DFT results

Mo(NH3)Br3(ad) → Mo(HBr)(NH2)Br2(ad) step on the Mo/N termination of β-Mo2N(001)
functional: harmonic transition-state theory on RPBE//rev-vdW-DF2
remark: the barrier may be far too high, as the path may not begin at the reactant's lowest pose; only an estimate, as no saddle converged
log10 of the forward rate constant in s⁻¹ (200 °C): -2.1
log10 of the forward rate constant in s⁻¹ (300 °C): 0.7
log10 of the forward rate constant in s⁻¹ (400 °C): 2.8
log10 of the backward rate constant in s⁻¹ (300 °C): 11.3

Rb3Au7 [Cmmm], r2SCAN structure, axes a < c < b
functional: LAK + Boltzmann transport with a constant mean free path
remark: not checked against measurements
transverse orbital magnetoresistance Δρ/ρ (averaged over three axes, with field times mean free path at 100 T nm): 2.0 %
transverse orbital magnetoresistance Δρ/ρ (averaged over three axes, with field times mean free path at 1000 T nm): 59 %
longitudinal orbital magnetoresistance Δρ/ρ (averaged over three axes, with field times mean free path at 100 T nm): 0.78 %
longitudinal orbital magnetoresistance Δρ/ρ (averaged over three axes, with field times mean free path at 1000 T nm): 16 %

reaction Mo(CH2CHCH2)Cp(CO)2* + O* → Mo(CH2CHCH2)Cp(CO)* + CO2* on Mo(110)
functional: RPBE//rev-vdW-DF2
remark: this method puts whole depositions too far uphill
reaction energy (each species adsorbed separately): 1.30 eV

substrate-free HfO2 film with a thickness of 12 cation layers, cut parallel to the (110) plane of the polar Pca21 crystal, polar axis c, bare
functional: r2SCAN+rVV10
remark: not checked against measurements
mean bond length in cation layer 1 (counted from the surface, mean of both faces): 2.061 Å
mean bond length in cation layer 2 (counted from the surface, mean of both faces): 2.126 Å
mean bond length in cation layer 3 (counted from the surface, mean of both faces): 2.126 Å
mean bond length in cation layer 4 (counted from the surface, mean of both faces): 2.131 Å
mean bond length in cation layer 5 (counted from the surface, mean of both faces): 2.131 Å
mean bond length in cation layer 6 (counted from the surface, mean of both faces): 2.131 Å

metathesis reaction In(CH3)3 + Si2H6 → InH(CH3)2 + CH3SiH2SiH3 in the gas phase
functional: transition-state theory with Eckart tunneling on CCSD(T)//ωB97X-D3(BJ)
remark: not checked against measurements; its basis overbinds saddles with such heavy atoms, so the barrier is probably too low
log10 of the rate constant in cm³ molecule⁻¹ s⁻¹ (100 °C, high-pressure limit): -31.6
log10 of the rate constant in cm³ molecule⁻¹ s⁻¹ (200 °C, high-pressure limit): -28.1
log10 of the rate constant in cm³ molecule⁻¹ s⁻¹ (300 °C, high-pressure limit): -25.8
log10 of the rate constant in cm³ molecule⁻¹ s⁻¹ (400 °C, high-pressure limit): -24.2

shorted metal-ferroelectric-metal structure of Pca2_1 Hf0.5Zr0.5O2(001) with N-terminated WN(0001) as top and bottom electrodes, 8 cation planes thick, ordered alloy, NiAs-type WN strained to fit the film, abrupt single-domain model, polarization counted from cubic fluorite
functional: r2SCAN+rVV10
remark: the same calculation in HSE06 missed its lab check; the electrode is strained by up to 7.2%; the relaxation didn't fully converge; an electrode reconstructed
electron barrier (interface that the polarization points away from): 1.35 eV
electron barrier (interface that the polarization points toward): 2.84 eV
hole barrier (interface that the polarization points away from): 3.30 eV
hole barrier (interface that the polarization points toward): 1.81 eV

a-Al2O3 functionalized with OH at 7.2 groups/nm², Cl atom (no bond to the surface; accepting 3 H bonds from O) of reacted SiMe3Cl (split into C3H9Si (on O) and Cl (with no bond to the surface)), coverage 0.90 per nm²
functional: PBEsol ΔSCF on r2SCAN+rVV10 geometries
remark: its lab check passed, but had no case like this; one small patch, and a learned potential made the glass; the surface is metastable, as it has a lower form; other products may be lower
core-level Cl 2p3/2 binding energy (from the vacuum level of the adsorbate-free surface, calibrated to one measured line): 203.23 eV

monoclinic ZrO2, Ag_i defect, with the pure elements as reservoirs
functional: HSE06
remark: a lower state may be missing; not checked against measurements
formation energy with Fermi level in mid gap: 3.97 eV
most stable charge with Fermi level in mid gap: 1 e
formation energy with Fermi level at valence band top (charge +3): -1.56 eV
formation energy with Fermi level at valence band top (charge +2): -0.27 eV
formation energy with Fermi level at valence band top (charge +1): 1.33 eV
formation energy with Fermi level at valence band top (charge -1): 10.62 eV

unsupported (110) nanosheet comprising 6 cationic layers of t-Hf0.5Zr0.5O2 (P42/nmc), indexed on a 3.6 × 3.6 × 5.2 Å cell, Hf and Zr in alternate planes, 1×2 cell, bare, held to its symmetry
functional: one-shot HSE06 on r2SCAN+rVV10 orbitals and geometries
remark: this method missed its lab check; keeps its phase only while its symmetry is held; the k-mesh can miss a band edge
ionisation energy (from the bulk band edge, mean of both faces): 9.21 eV

GaP, Ga_i defect, in its lowest form at each charge
functional: DD-r2SCAN
remark: not checked against measurements
relaxation volume (charge +3, Fermi level at the valence band top): 23.8 Å³
relaxation volume (charge +3, Fermi level at the conduction band bottom): 15.3 Å³
slope of the formation energy with tensile biaxial strain in the (001) plane (charge +3, Fermi level at the valence band top): -154 meV/%
slope of the formation energy with tensile strain under uniaxial stress along [110] (charge +3, Fermi level at the valence band top): -76 meV/%

shorted metal-ferroelectric-metal structure of Pca2_1 Hf0.5Zr0.5O2(001) with Ti-terminated TiN(111) as top and bottom electrodes, 8 cation planes thick, ordered alloy, rock-salt TiN strained to fit the film, abrupt single-domain model, polarization counted from cubic fluorite, with 1/6 O removed for each outermost cation at its top interface, polarized toward the top interface, planes counted from the interface that the polarization points away from
functional: r2SCAN+rVV10
remark: not checked against measurements
density of states at the Fermi level in cation plane 1: 0.22 per eV per cation
density of states at the Fermi level in cation plane 2: 0.013 per eV per cation
density of states at the Fermi level in cation plane 3: 0.0022 per eV per cation
density of states at the Fermi level in cation plane 4: 0.00060 per eV per cation
density of states at the Fermi level in cation plane 5: 0.0023 per eV per cation
density of states at the Fermi level in cation plane 6: 0.024 per eV per cation

Si2CN4 [Aea2], H on N's site, on the 8b site with 1 C neighbours at a mean 1.21 Å
functional: HSE06
distance from the H atom to its nearest neighbour, C (charge +2): 1.10 Å
displacement of the H atom from the lattice site (charge +2): 1.42 Å
distance from the H atom to its nearest neighbour, Si (charge 0): 1.46 Å
displacement of the H atom from the lattice site (charge 0): 0.31 Å
distance from the H atom to its nearest neighbour, C (charge -2): 1.10 Å
displacement of the H atom from the lattice site (charge -2): 1.63 Å

antipolar orthorhombic (Pbca) ZrO2 with uncompensated vacancies on 3.12% of the O sites, stress-free, Zr32O62 cell
functional: r2SCAN
remark: not checked against measurements
energy relative to the polar Pca21 phase: -12.5 meV per formula unit

a-InZnO (In:Zn = 1:3), O atom (bonded to 2 In and 2 Zn; 3.12 Å from the defect) at an O vacancy (charge +2; the missing O was bonded to 3 In and 1 Zn; nearest metals Zn at 1.7 Å, In at 2.6 Å, In at 2.7 Å, In at 2.8 Å and Zn at 3.2 Å)
functional: LAK on r2SCAN geometries
remark: such values missed their lab check; a learned potential made the glass; includes a lasting rearrangement of the glass
quadrupole coupling C_Q of ¹⁷O: 1.81 MHz

bare Cu(111), reaction [C4H9S]* + HfCp(NMe2)3 → NMe2* + [C4H9S]Hf(C5H5)(NMe2)2 (HfCp(NMe2)3 = (cyclopentadienyl)tris(dimethylamido)hafnium) at a full inhibitor layer of butanethiol (bound by BuSH → C4H9S* + ½ H2; 6.1 per nm²), 1.48 nm² cell, gas at 10 Pa
functional: transition-state theory on optB88-vdW//r2SCAN+rVV10
remark: not checked against measurements; a structure isn't fully relaxed; a surface atom is drawn up, over an unknown barrier; an inhibitor lifts off the surface, over an unknown barrier; from a constrained structure, not a true saddle; the final products' energy is unknown; with estimated vibrations
log10 of the net rate per site in s⁻¹, ignoring competing reactions (150 °C): -30.2
log10 of the net rate per site in s⁻¹, ignoring competing reactions (250 °C): -24.9
log10 of the net rate per site in s⁻¹, ignoring competing reactions (350 °C): -21.3

H on the O sublattice at the 180° domain boundary on (100) in polar orthorhombic Hf0.5Zr0.5O2 (Pca2_1, No. 29), with the tetragonal pattern reversed and the polar layers in register, cations ordered in planes that alternate along c, charge +1, defect at (0.25, 0.75, 0.25) of the non-polar parent's cell, 3-fold O site, one defect per 51 Å² of wall, wall moving with oxygen crossing the cation plane
functional: PBEsol on r2SCAN+rVV10 geometries
remark: not checked against measurements
barrier for the same area of wall without the defect: 0.116 eV

amorphous SiO_x (x = 1.5) in a supercell of composition Si44O66, one H2O molecule, at one cell's lowest site, centred 2.69 Å from the nearest atom of the undisturbed glass, closest contact H to O 1.88 Å, at rest
functional: r2SCAN+rVV10
remark: the glass is a bond-switching model
Bader charge of the molecule: 0.01 e
longest bond length in the molecule: 0.974 Å
largest displacement of an atom of the glass: 0.06 Å
strain energy of the glass: 0.06 eV

thermal ALD Ru on Ru(0001), pulse sequence RuCl4 → 1,3-cyclohexadiene, doses: 10 Pa for 2 s then 100 Pa for 10 s, with 5 s purges, chd: 1,3-cyclohexadiene
functional: a mean-field microkinetic model on RPBE//rev-vdW-DF2 (worse than guessing on published processes)
remark: this model missed its lab check
lowest temperature of the ALD window (scanned from 50 to 400 °C): 400 °C
highest temperature of the ALD window (scanned from 50 to 400 °C): 400 °C

O₂Si-back-bonded Si dangling bond near the SiO2/Si(001) interface of model 2, 0.9 Å into the amorphous SiO2 from interface 1, total charge 0, reaction: Si• + HCl → Si-Cl + H
functional: HSE06 + transition-state theory with a kT/h prefactor
remark: one path at one site in one model; a route with other bond changes is lower; not checked against measurements
log10 of the zero-point-corrected forward rate per second (at 125 °C): 6.0
log10 of the zero-point-corrected forward rate per second (at 400 °C): 9.1
log10 of the zero-point-corrected reverse rate per second (at 125 °C): 6.5
log10 of the zero-point-corrected reverse rate per second (at 400 °C): 9.4

beta-Si3N4, Pt_Si defect, net spin 1 μB at charge +1 and 0 μB at charge 0
functional: DD-r2SCAN
remark: a lower electronic state was found; such values missed their lab check
vertical emission energy if radiative (electron capture at charge +1): 4.95 eV
vertical photoionization energy (electron release from charge 0): 6.23 eV
vertical emission energy if radiative (hole capture at charge 0): 0.72 eV
vertical photoionization energy (hole release from charge +1): 2.00 eV

(101) surface of α-cristobalite SiO2 with Si-CH3 groups at a coverage of 4.9 nm⁻², N atom (in F2N; bonded to 2 F, and to C of the surface) of reacted NF3 (split into CH3F2N (with CH3 from the slab, with no bond to the surface) and F (on Si)), coverage 0.61 per nm²
functional: r2SCAN+rVV10
remark: other products may be lower
shortest bond length N-F: 1.41 Å
longest bond length N-F: 1.43 Å
bond length N-C (to the surface): 1.46 Å
height above the adsorbate-free surface's top heavy atom: 0.7 Å

gaseous GeEt4, name: tetraethylgermane
functional: B2GP-PLYP-D3(BJ)//ωB97X-D3(BJ)
remark: not checked against measurements
vertical ionization energy: 9.21 eV
adiabatic ionization energy: 8.31 eV

bare monoclinic WO3(001), ordered monolayer of the thiol C12H26S (R-SH → RS* + H*, R = dodecyl, H* on a surface anion), 1.84 molecules per nm², 1 per cell
functional: r2SCAN+rVV10 on rev-vdW-DF2 geometries
remark: not checked against measurements; protons moved, so the layer isn't quite the equation's product
reaction energy per molecule (from the uncoated surface and the gas, negative if favourable): -1.82 eV

Cl⁻ attack on a Ti(OH)3-OTi(OH)3 cluster representing TiO2 with Ti–O bond rupture in aqueous medium, 3 further explicit waters, etchant at 1 mol/L, an alternative to the lowest path found, a path on which the metal first binds the new group
functional: PBE0-D3(BJ)/SMD//B3LYP-D4
remark: this method missed its lab check; the metal has fewer neighbors than in many solids, so may react far more easily than its film; the metal may hold too few waters; ωB97M-V's barriers on metals are below measured ones; forms with a further bridge, which can be much lower, were left out
Gibbs energy barrier at 25 °C (largest rise from the reactants or any minimum reached first): 68.2 kJ/mol